Simulation summary

Calculations on a substitutional vanadium impurity at the Nb site (next to 12 Cr, 3 Nb and 1 W) in Cr8WNb3 (P3m1, #156) (substituted fraction x = 1/9) with HSE06 hybrid DFT yield a D(E) averaged from about 0.4 eV below to about 0.4 eV above EF of 0.703 states/eV per atom.